DFT results

rock-salt HfN [Fm-3m], S substituting for N, 1 in 16 by GGA-PBEsol => length of lattice vector a 4.552 angstrom, ⟨d⟩ from the doped site to its 6 NNs 2.437 angstrom, relative change in mean atomic volume 3.002 %
LaTiSi2 [Pmc21], Nb substituting for Ti, 12.5% Nb by GGA-PBE => length of lattice vector a 3.733 angstrom, unit-cell edge length b 6.303 angstrom, c lattice constant 7.221 angstrom, ⟨d⟩ from the doped site to its 6 NNs 2.686 angstrom, relative change in mean atomic volume -0.045 %
Nb3Ga2 [P4/mbm], tantalum at the niobium position (4-fold site), on 1 of 18 sublattice sites by r²SCAN => length of lattice vector a 6.898 angstrom, c lattice constant 3.507 angstrom, ⟨d⟩ from the doped site to its 4 NNs 2.725 angstrom, relative change in mean atomic volume -0.094 %
GeSi2N4 [Pm] by GGA-PBEsol => length of lattice vector a 7.739 angstrom, unit-cell edge length b 2.967 angstrom, c lattice constant 7.768 angstrom
BaN2 [C2/c], zirconium at the barium position, with 12.5% zirconium by r²SCAN => length of lattice vector a 7.066 angstrom, unit-cell edge length b 4.426 angstrom, c lattice constant 7.028 angstrom, ⟨d⟩ from the doped site to its 10 NNs 2.722 angstrom, relative change in mean atomic volume -3.672 %
Mg3Zn2O5 [R-3m] by GGA-PBE => length of lattice vector a 3.030 angstrom, c lattice constant 37.10 angstrom
ScAlO3 [R32], gallium at the aluminum position, on 1 of 8 sublattice sites by GGA-PBE => length of lattice vector a 5.123 angstrom, c lattice constant 13.76 angstrom, ⟨d⟩ from the doped site to its 6 NNs 2.045 angstrom, relative change in mean atomic volume 0.847 %
orthorhombic LaScO3 [Pnma], titanium at the scandium position, with 12.5% titanium by GGA-PBEsol => length of lattice vector a 5.743 angstrom, unit-cell edge length b 8.004 angstrom, c lattice constant 5.635 angstrom, ⟨d⟩ from the doped site to its 6 NNs 2.037 angstrom, relative change in mean atomic volume -0.871 %
In2NAs [Pmc21] by GGA-PBEsol => length of lattice vector a 3.888 angstrom, unit-cell edge length b 6.788 angstrom, c lattice constant 6.379 angstrom, density 6.284 g/cm3, average nearest-neighbour interatomic distance 2.292 angstrom, average distance d_avg from In to the 2 nearest atoms 2.205 angstrom
HfTiO4 [I-4m2] by GGA-PBEsol => length of lattice vector a 3.878 angstrom, c lattice constant 10.03 angstrom, density 6.396 g/cm3, average nearest-neighbour interatomic distance 1.978 angstrom, average distance d_avg from Hf to the 6 nearest atoms 2.053 angstrom [observed: HfTiO4 (Pbcn): density = 7.21 g/cm³]
HfSnSe2Te2 [P2/m] by rVV10 => length of lattice vector a 6.973 angstrom, unit-cell edge length b 3.883 angstrom, c lattice constant 7.216 angstrom, density 6.423 g/cm3, average nearest-neighbour interatomic distance 2.825 angstrom, lattice angle β of the conventional cell 110.0 °
MoWS4 [P-6m2], Al substituting for W, under +1.6% of biaxial strain in the (0001) plane, 1 in 4 by rev-vdW-DF2 => length of lattice vector a 3.219 angstrom, c lattice constant 12.19 angstrom, ⟨d⟩ from the doped site to its 6 NNs 2.414 angstrom, relative change in mean atomic volume -0.840 %
Hf4C3N [R-3m], B substituting for C (site 2 of 2), 1 in 12 by GGA-PBEsol => length of lattice vector a 3.249 angstrom, c lattice constant 31.77 angstrom, ⟨d⟩ from the doped site to its 6 NNs 2.318 angstrom, relative change in mean atomic volume 0.644 %
Co3Ni2Si10 [C2/m], aluminum at the silicon position (next to 2 Co and 2 Ni), with 5% aluminum by GGA-PBE => length of lattice vector a 12.64 angstrom, unit-cell edge length b 3.816 angstrom, c lattice constant 9.333 angstrom, ⟨d⟩ from the doped site to its 4 NNs 2.393 angstrom, relative change in mean atomic volume 0.731 %
Mg2ZnO3 [P21/m] by GGA-PBEsol => length of lattice vector a 5.174 angstrom, unit-cell edge length b 2.996 angstrom, c lattice constant 7.329 angstrom
HfZrN2 [P-3m1] by GGA-PBEsol => length of lattice vector a 3.141 angstrom, c lattice constant 10.83 angstrom
AgCu7O4 [P2/m] by GGA-PBEsol => length of lattice vector a 4.294 angstrom, unit-cell edge length b 5.731 angstrom, c lattice constant 6.488 angstrom
GeSi5 [P2/m] by GGA-PBE => length of lattice vector a 6.763 angstrom, unit-cell edge length b 3.905 angstrom, c lattice constant 9.549 angstrom
cubic ReO3, tungsten at the rhenium position, on 1 of 8 sublattice sites by r²SCAN => length of lattice vector a 3.770 angstrom, ⟨d⟩ from the doped site to its 6 NNs 1.897 angstrom, relative change in mean atomic volume 0.359 %
Ru3Ga [P63/mmc] by GGA-PBE => length of lattice vector a 5.454 angstrom, c lattice constant 4.357 angstrom
WMoSeTe3 [P3m1], antimony at the selenium position, on 1 of 4 sublattice sites by rev-vdW-DF2 => length of lattice vector a 3.501 angstrom, c lattice constant 13.67 angstrom, ⟨d⟩ from the doped site to its 3 NNs 2.739 angstrom, relative change in mean atomic volume 0.365 %
huebnerite MnWO4, niobium at the tungsten position, on 1 of 4 sublattice sites by GGA-PBEsol => length of lattice vector a 4.682 angstrom, unit-cell edge length b 5.680 angstrom, c lattice constant 4.979 angstrom, ⟨d⟩ from the doped site to its 6 NNs 2.015 angstrom, relative change in mean atomic volume -1.707 %
Sn2GeSeTe2 [P3m1], phosphorus at the tellurium position (next to 3 Ge and 3 Sn), on 1 of 8 sublattice sites by GGA-PBEsol => length of lattice vector a 4.179 angstrom, c lattice constant 10.76 angstrom, ⟨d⟩ from the doped site to its 6 NNs 2.801 angstrom, relative change in mean atomic volume -2.881 %
In3AlGa2N6 [P31m] by GGA-PBE => length of lattice vector a 5.850 angstrom, c lattice constant 5.540 angstrom, density 6.017 g/cm3, average nearest-neighbour interatomic distance 1.986 angstrom, closest atom–atom distance 1.877 angstrom